{"formula": "clean Si(001)-(2×1) modelled with a four-dimer supercell", "case": "neutral N atom on Si's site, in-plane supercell area 1.18 nm²", "xc": "r2SCAN+rVV10", "remark": "this method missed its lab check; includes a rearrangement of the surface; the dopant has lost some of that site's bonds", "ΔE(9→2), negative when favorable [eV]": -1.20}